First-principles data

DFT-PBE predicts that a N atom occupying an O lattice site (site 4 of 4) in Ba2SrHf3O9 [Cmmm] (site fraction 1/18) has a substitution energy E_sub of 5.38 eV.
DFT (r2SCAN) predicts that a vanadium atom occupying a Ta lattice site (3-fold site) in Ta2Nb2C3 [R3m] (site fraction 1/8) has a substitution energy E_sub of 0.38 eV.